N$_{5}$Ti$_{4}$ (space group I4/m) / DFT-r2SCAN / calculated density: 4.74 g/cm3 / energy above the convex hull of competing phases: 43 meV per atom / cohesive energy (E$_{coh}$): 6.47 eV atom⁻¹ / N(E$_{F}$): 0.22 per eV per atom
Y2Pt3Si (space group P21/c) / DFT-r2SCAN / calculated density: 11.38 g/cm3 / energy above the convex hull of competing phases: 30 meV per atom / cohesive energy (E$_{coh}$): 6.26 eV atom⁻¹ / N(E$_{F}$): 0.34 per eV per atom
AgNOF4 (space group I4/m) / DFT-r2SCAN / calculated density: 3.52 g/cm3 / energy above the convex hull of competing phases: -53 meV per atom / cohesive energy (E$_{coh}$): 2.90 eV atom⁻¹
Hf2TiNbGa2 (space group P-4m2) / DFT-r2SCAN / calculated density: 9.66 g/cm3 / energy above the convex hull of competing phases: 38 meV per atom / cohesive energy (E$_{coh}$): 5.37 eV atom⁻¹ / N(E$_{F}$): 0.76 per eV per atom
Ga2SbAs3 (space group P3m1) / r2SCAN+rVV10 / calculated density: 5.72 g/cm3 / energy above the convex hull of competing phases: 42 meV per atom / cohesive energy (E$_{coh}$): 3.26 eV atom⁻¹ / N(E$_{F}$): 0.04 per eV per atom
W$_{4}$Zn$_{3}$ (space group C2/m) / DFT-r2SCAN / calculated density: 14.37 g/cm3 / energy above the convex hull of competing phases: 33 meV per atom / cohesive energy (E$_{coh}$): 5.15 eV atom⁻¹ / N(E$_{F}$): 0.32 per eV per atom
MgN$_{4}$Nb$_{2}$ (space group P3) / r2SCAN+rVV10 / calculated density: 5.05 g/cm3 / energy above the convex hull of competing phases: 77 meV per atom / cohesive energy (E$_{coh}$): 6.11 eV atom⁻¹ / N(E$_{F}$): 0.12 per eV per atom
Cr$_{2}$S$_{5}$Y$_{2}$ (space group Pbca) / r2SCAN+rVV10 / calculated density: 4.12 g/cm3 / energy above the convex hull of competing phases: 29 meV per atom / cohesive energy (E$_{coh}$): 5.23 eV atom⁻¹
B1 zirconium carbide, spin polarisation off / DFT-r2SCAN / calculated density: 6.56 g/cm3 / cohesive energy (E$_{coh}$): 7.65 eV atom⁻¹ / N(E$_{F}$): 0.129 per eV per atom; vs experimental value: ZrC (B1, Fm-3m): cohesive energy 1530 kJ/mol; ZrC (face-centred cubic, Fm-3m): density 6.66 g/cm³ (theoretical density)
Zr3NbSe8 (space group R-3m) / r2SCAN+rVV10 / calculated density: 5.46 g/cm3 / energy above the convex hull of competing phases: 51 meV per atom / cohesive energy (E$_{coh}$): 5.24 eV atom⁻¹ / N(E$_{F}$): 0.25 per eV per atom
AlHf$_{2}$O$_{3}$ (space group Cmmm) / DFT-r2SCAN / calculated density: 8.02 g/cm3 / cohesive energy (E$_{coh}$): 7.05 eV atom⁻¹ / N(E$_{F}$): 0.086 per eV per atom
SrBr2 (space group P42/mnm) / DFT-r2SCAN / calculated density: 3.48 g/cm3 / energy above the convex hull of competing phases: 29 meV per atom / cohesive energy (E$_{coh}$): 3.88 eV atom⁻¹; vs experimental value: SrBr2 (P4/n): density 4216 kg/m³ (297 K), cohesive energy 264.7 kcal/mol
Al$_{3}$CrO$_{6}$ (space group P321) / r2SCAN+U / calculated density: 4.32 g/cm3 / energy above the convex hull of competing phases: 41 meV per atom
In$_{2}$MoO$_{3}$ (space group P$\bar{1}$) / DFT-r2SCAN / calculated density: 6.34 g/cm3 / energy above the convex hull of competing phases: 66 meV per atom / cohesive energy (E$_{coh}$): 4.67 eV atom⁻¹ / N(E$_{F}$): 0.26 per eV per atom
O$_{6}$SSr$_{3}$ (space group P2$_{1}$/c) / DFT-r2SCAN / calculated density: 4.17 g/cm3 / energy above the convex hull of competing phases: 44 meV per atom / cohesive energy (E$_{coh}$): 5.14 eV atom⁻¹
Ba$_{2}$NiRuTe$_{6}$ (space group P$\bar{1}$) / DFT-r2SCAN / calculated density: 6.21 g/cm3 / energy above the convex hull of competing phases: 204 meV per atom / cohesive energy (E$_{coh}$): 3.70 eV atom⁻¹